First-principles data

crystal  symmetry  case  theory  remark  result
yttrium scandium gallium nitride (YScGaN3)  Cm, no. 8  keeping the YScInN3 lattice  DFT (PBEsol)  -  average nearest-neighbor distance 2.156 angstrom; mean distance between the gallium site and the 6 closest atoms 2.322 angstrom
W2IrCo5 intermetallic  Amm2, no. 38  keeping the Ta2IrCo5 lattice  DFT (PBEsol)  -  average nearest-neighbor distance 2.527 angstrom; mean distance between the tungsten site and the 12 closest atoms 2.595 angstrom
Pb4S2SeTe  Cmmm  +2% uniaxial strain along [010], other dimensions held  DFT (PBEsol)  -  average nearest-neighbor distance 3.033 angstrom; shortest Se nearest-neighbour distance 2.981 angstrom; maximum first-shell Se–neighbour separation r_max 3.057 angstrom
GeSiO4  I4_1md, no. 109  +1% biaxial strain in (001), no Poisson relaxation  DFT (PBEsol)  -  average nearest-neighbor distance 1.794 angstrom; shortest Ge nearest-neighbour distance 1.874 angstrom; maximum first-shell Ge–neighbour separation r_max 1.904 angstrom
NbAlAs2Br2  -  atomically thin sheet, ε_biax = -0.8% in plane  DFT (PBEsol)  -  average nearest-neighbor distance 2.518 angstrom; distance between the outermost atomic planes 3.358 angstrom; shortest Br nearest-neighbour distance 2.606 angstrom; maximum first-shell Br–neighbour separation r_max 2.767 angstrom
cesium yttrium cadmium selenide (CsYCdSe3)  Cmcm, no. 63  shear strain of +1.2% between the [010] and [001] directions  DFT (PBEsol)  -  average nearest-neighbor distance 2.816 angstrom; shortest Cd nearest-neighbour distance 2.588 angstrom; maximum first-shell Cd–neighbour separation r_max 2.660 angstrom
TiSSe  -  atomically thin sheet, keeping the MoSSe lattice  DFT (PBEsol)  -  average nearest-neighbor distance 2.420 angstrom; distance between the outermost atomic planes 3.211 angstrom; mean distance between the titanium site and the 6 closest atoms 2.450 angstrom
YInGaN3  C2/m  on the lattice of YInAlN3  DFT (PBEsol)  -  average nearest-neighbor distance 2.175 angstrom; mean distance between the gallium site and the 6 closest atoms 2.250 angstrom
hafnium aluminum nitride (Hf4AlN3)  P6_3/mmc, no. 194  keeping the Ti4AlN3 lattice  DFT (PBEsol)  -  average nearest-neighbor distance 2.184 angstrom; d_avg (Hf site to first-shell neighbours) 2.122 angstrom
lead germanide (PbGe)  P6_3mc, no. 186  +1.5% biaxial strain in (11-20), no Poisson relaxation  DFT (r2SCAN)  -  average nearest-neighbor distance 2.762 angstrom; shortest Pb nearest-neighbour distance 2.762 angstrom; maximum first-shell Pb–neighbour separation r_max 2.790 angstrom
CoNiO2  P2/m  +2.4% biaxial strain in the (100) plane, other dimensions held  DFT (PBE)  -  average nearest-neighbor distance 2.120 angstrom; shortest Co nearest-neighbour distance 2.120 angstrom; maximum first-shell Co–neighbour separation r_max 2.178 angstrom
Fe6Co5Ni  Pmmm  +1.5% shear strain between [010] and [100]  DFT (PBEsol)  -  average nearest-neighbor distance 2.408 angstrom; shortest Co nearest-neighbour distance 2.404 angstrom; maximum first-shell Co–neighbour separation r_max 2.441 angstrom
TiNb intermetallic  Cmmm, no. 65  +3% biaxial strain in (010), no Poisson relaxation  DFT (PBE)  -  average nearest-neighbor distance 2.860 angstrom; shortest Ti nearest-neighbour distance 2.860 angstrom; maximum first-shell Ti–neighbour separation r_max 2.922 angstrom
copper indium gallium sulfide (Cu2InGaS4)  I-4, no. 82  keeping the Cu2InGaSe4 lattice  DFT (PBE)  -  average nearest-neighbor distance 2.471 angstrom; mean distance between the sulfur site and the 4 closest atoms 2.502 angstrom
zinc-blende SiC  -  +2% strain along [001], no Poisson relaxation  DFT (r2SCAN)  -  average nearest-neighbor distance 1.899 angstrom; shortest Si nearest-neighbour distance 1.899 angstrom; maximum first-shell Si–neighbour separation r_max 1.899 angstrom
copper aluminum chromium sulfide (CuAlCr4S8)  F-43m, no. 216  +2% biaxial strain in (111), no Poisson relaxation  DFT (PBEsol)  -  average nearest-neighbor distance 2.321 angstrom; shortest Al nearest-neighbour distance 2.295 angstrom; maximum first-shell Al–neighbour separation r_max 2.310 angstrom
Ag2Ba2CTe  P-6m2, no. 187  keeping the Ba2Ag2CSe lattice  DFT (PBEsol)  -  average nearest-neighbor distance 2.710 angstrom; mean distance between the tellurium site and the 3 closest atoms 2.514 angstrom
NbTi3O8  Pmm2  +2.25% shear strain between [010] and [100]  DFT (PBEsol)  -  average nearest-neighbor distance 1.869 angstrom; shortest O nearest-neighbour distance 1.791 angstrom; maximum first-shell O–neighbour separation r_max 2.035 angstrom
CrFe4 intermetallic  C2/m, no. 12  +3.6% strain along [001], no Poisson relaxation  DFT (PBEsol)  doubtful  average nearest-neighbor distance 2.430 angstrom; shortest Cr nearest-neighbour distance 2.432 angstrom; maximum first-shell Cr–neighbour separation r_max 2.506 angstrom
iron platinum silicide (FePtSi4)  R-3m, no. 166  keeping the FeNiSi4 lattice  DFT (PBE)  -  average nearest-neighbor distance 2.248 angstrom; mean distance between the platinum site and the 8 closest atoms 2.419 angstrom
tantalum vanadium oxide (Ta3VO10)  Pm, no. 6  +3% biaxial strain in (001), no Poisson relaxation  DFT (r2SCAN)  -  average nearest-neighbor distance 1.849 angstrom; shortest O nearest-neighbour distance 1.598 angstrom; maximum first-shell O–neighbour separation r_max 2.189 angstrom
columbite-type SnO2  -  -2.25% strain along [100], no Poisson relaxation  DFT (r2SCAN)  -  average nearest-neighbor distance 2.020 angstrom; shortest Sn nearest-neighbour distance 2.020 angstrom; maximum first-shell Sn–neighbour separation r_max 2.091 angstrom
PtNiAl2 intermetallic  P4/mmm, no. 123  shear strain of +1.12% between the [010] and [001] directions  DFT (PBEsol)  -  average nearest-neighbor distance 2.528 angstrom; shortest Ni nearest-neighbour distance 2.495 angstrom; maximum first-shell Ni–neighbour separation r_max 2.514 angstrom
MgGe2PbO5  P3m1  on the lattice of MgGe2SnO5  rVV10  -  average nearest-neighbor distance 2.086 angstrom; mean distance between the lead site and the 6 closest atoms 2.228 angstrom
Ti3NbCo8 intermetallic  R3m, no. 160  (11-20) in-plane biaxial strain of +1.5%  DFT (PBEsol)  doubtful  average nearest-neighbor distance 2.448 angstrom; shortest Nb nearest-neighbour distance 2.703 angstrom
Li7Sn2 intermetallic  Cmmm, no. 65  +1.5% strain along [010], no Poisson relaxation  DFT (r2SCAN)  -  average nearest-neighbor distance 2.748 angstrom; shortest Sn nearest-neighbour distance 2.822 angstrom; maximum first-shell Sn–neighbour separation r_max 3.452 angstrom
cobalt platinum silicide (Co3PtSi4)  R3, no. 146  shear strain of +2.25% between the [11-20] and [0001] directions  DFT (PBEsol)  -  average nearest-neighbor distance 2.342 angstrom; shortest Co nearest-neighbour distance 2.329 angstrom; maximum first-shell Co–neighbour separation r_max 2.838 angstrom
bismuth scandium oxide (BiScO3)  P4mm, no. 99  keeping the BiFeO3 lattice  rev-vdW-DF2  -  average nearest-neighbor distance 2.035 angstrom; mean distance between the scandium site and the 5 closest atoms 1.990 angstrom
ZrGeO4  Cmmm  on the lattice of ZrSiO4  DFT (PBE)  -  average nearest-neighbor distance 1.900 angstrom; mean distance between the germanium site and the 6 closest atoms 1.900 angstrom
Ir2Pt2GeSi3  Pm, no. 6  keeping the Pt2Ni2GeSi3 lattice  DFT (PBE)  -  average nearest-neighbor distance 2.397 angstrom; mean distance between the iridium site and the 10 closest atoms 2.607 angstrom
SnSSe  -  atomically thin sheet  DFT (PBE)  -  average nearest-neighbor distance 2.694 angstrom; distance between the outermost atomic planes 3.335 angstrom; lattice parameter along the a axis 3.700 angstrom; mean distance between the tin site and the 6 closest atoms 2.711 angstrom
VWS2Se2  -  sheet  DFT (PBEsol)  -  average nearest-neighbor distance 2.394 angstrom; distance between the outermost atomic planes 3.146 angstrom; lattice parameter along the a axis 3.215 angstrom; lattice constant b 5.585 angstrom; mean distance between the vanadium site and the 6 closest atoms 2.411 angstrom